DFT results

formula & symmetry & case & functional & remark & result & experiment \\
\hline
MgHfPt2Bi2 & I-42d, no. 122 & (110) face, 6.8 Å thick film & HSE06 hybrid DFT & doubtful: it includes the strain energy of another functional's geometry & surface energy σ 1.13 J/m^2 & - \\
Nb5V & C2/m & (100) surface, 14.5 Å film & GGA-PBEsol & - & electronic density of states near the Fermi level (within about 0.2 eV) 1.278 states/eV per atom & - \\
Ca3Ag8Ga & Cm, no. 8 & neutral V_Ag center (site 2 of 4), supercell size: 36 atoms, reference: pure elements & DFT-LDA & doubtful: it includes the strain energy of another functional's geometry & formation energy 1.18 eV & - \\
ScW2Al4 & I4/mmm, no. 139 & - & mBEEF & - & electronic density of states near the Fermi level (within about 0.4 eV) 0.443 states/eV per atom & - \\
y-yttrium disilicate & - & Ge_Si center (site 1 of 2), site fraction 1/8 & HSE06 hybrid DFT & - & a 5.068 Å; b 8.080 Å; c 7.375 Å; average bond length at the dopant site (4 nearest neighbors) 1.740 Å; per-atom volume change ΔV/V0 0.904 % & - \\
BaZn2 & Imma, no. 74 & (110) face, 6.3 Å thick film & AM05 & doubtful: it includes the strain energy of another functional's geometry & surface energy σ 1.10 J/m^2 & - \\
InAlS2 & Ima2, no. 46 & (010) face, 13.5 Å thick film & HISS & doubtful: it includes the strain energy of another functional's geometry & surface energy σ 0.42 J/m^2 & - \\
tetragonal cerium dicarbide & I4/mmm, no. 139 & (110) face, 15.7 Å thick film & r2SCAN meta-GGA & doubtful: the average over energy may be far from the value at the Fermi level itself, and can even change the other way & electronic density of states near the Fermi level (within about 0.2 eV) 1.686 states/eV per atom & - \\
LaZrN2 & R-3m, no. 166 & C_N center, site fraction 1/14 & r2SCAN+rVV10 & - & substitution energy 2.67 eV & - \\
Ir3Si2 & P-3m1, no. 164 & (11-20) face, 6.0 Å thick film & DFT-LDA & doubtful: it includes the strain energy of another functional's geometry & surface energy σ 2.77 J/m^2 & - \\
Ta8Ir & I4/mmm, no. 139 & neutral V_Ta center (8-fold site), 27-site supercell & HSE06 hybrid DFT & - & electronic density of states near the Fermi level (within about 0.4 eV) 0.732 states/eV per atom & - \\
CoAl & P213 & - & r2SCAN+rVV10 & - & formation energy per atom -0.33 eV per atom & CoAl (CsCl type, Pm-3m): formation enthalpy -26.4 kcal/mol \\